crystal, symmetry, system, functional, remark, result
Au1 S2 Sc1, "R-3m, no. 166", -, LDA, without LO-TO splitting, top zone-centre optical mode 429 1/cm
F6 Fr1 Pt1, "R-3m, no. 166", "(0001) biaxial strain, ε = -1%", GGA-PBEsol, without LO-TO splitting, top zone-centre optical mode 625 1/cm
B1 Ga1 P2, "P-4m2, no. 115", "(110) biaxial strain, ε = +2.4%", GGA-PBEsol, without LO-TO splitting, top zone-centre optical mode 657 1/cm
Al3 Ca1 Ir2, "P4/mmm, no. 123", -, SevenNet-0 (machine-learned potential), doubtful: it relaxed to a cell whose proportions differ from the given one's by over 8%, "elastic stiffness constant C44 46.07 GPa; Poisson's ratio (Voigt–Reuss–Hill average) 0.394; speed of sound (longitudinal, polycrystalline) 4.340 km/s; transverse wave speed cT in a polycrystalline solid 1.817 km/s; Debye temperature derived from elastic moduli 239.8 K"
TiRuRhSn, F-43m, -, r²SCAN, -, D_calc 9.928 g/cm^3; avg. NN distance rNN 2.720 angstrom; a-axis lattice constant 6.282 angstrom; mean Sn-site bond distance (CN = 8) 2.720 angstrom
MgPd2Al, P4/mmm, -, WC, -, electronic density of states near the Fermi level (within about 0.4 eV) 0.367 states/eV per atom
Ba6 S2 Se6 Zr1, "I4/mmm, no. 139", -, GGA-PBEsol, -, static k value 14.8
Cs2 Ir1 Li1 O6, "Fm-3m, no. 225", -, GGA-PBEsol, -, elastic stiffness constant C11 43.82 GPa; elastic stiffness constant C12 45.37 GPa; elastic stiffness constant C44 35.24 GPa
I6 Mn2 Pb1, "C2/m, no. 12", -, rVV10, -, effective mass of electrons 1.60 m₀
In1 N4 Sc1 Y2, "Pmm2, no. 25", -2.4% uniaxial strain parallel to [001], r²SCAN, -, calculated energy gap 1.13 eV
Ge1 Pb1 Si4, "P3m1, no. 156", -, r²SCAN, without LO-TO splitting, top zone-centre optical mode 483 1/cm
Ag2 Cu2 La1 Mg1, "P-3m1, no. 164", -, r²SCAN+D3(BJ), -, electronic density of states near the Fermi level (within about 0.2 eV) 0.377 states/eV per atom
Cd1 Sb2, "I4122, no. 98", -, HSE, -, calculated energy gap 0.37 eV
Co2Ni2GeSi, P4mm, on the lattice of Pd2Ni2GeSi, MACE-MPA-0 (machine-learned potential), -, lowest q = 0 optical phonon frequency ν_opt (minus sign if imaginary) 77.61 1/cm
Ga1 N1 Sr1, "P4/nmm, no. 129", -3% uniaxial strain parallel to [100], rev-vdW-DF2, -, volume 18.4 Å³ per atom
Ge1 Hf1 O4, "Cmmm, no. 65", "(001) biaxial strain, ε = +3%", GGA-PBEsol, -, calculated energy gap 1.51 eV